optB86b-vdW predicts that a bilayer of α-In2Se3 (fourfold side down) on α-In2Se3 (fourfold side up) sliding from AcBbA BcCaB to AcBbA CaAbC stacking (under a vertical pressure of 0.5 GPa, sites lettered from the bottom, anions in capitals) (remark: not checked against measurements) has a second-order 2D elastic constant C11 of a single sheet of 67.0 N/m and a second-order 2D elastic constant C12 of a single sheet of 26.5 N/m. DFT-LDA predicts that parallel-stacked bilayer H-MoTe₂ sliding from AbA BcB to AbA CaC (under a vertical pressure of 2 GPa, sites lettered from the bottom, anions in capitals) (remark: not checked against measurements) has a second-order 2D elastic constant C11 of a single sheet of 96.5 N/m and a second-order 2D elastic constant C12 of a single sheet of 20.2 N/m.